[DFT-LDA] Ga2SrB2O7 [No. 155]: theoretical band gap = 3.85 eV
[PBEsol+SOC] PdTa [No. 129], -1.5% biaxial strain parallel to (001) (remark: doubtful): average band velocity magnitude at EF = 4.289 10⁵ m/s
[PBEsol+U] Zn3Cd3S2Se4 [No. 8]: me* = 0.10 m₀
[optB88-vdW] Hg3BeTeS3 [No. 160] (remark: doubtful: the gap is so narrow that the bands may be inverted): me* = 0.06 m₀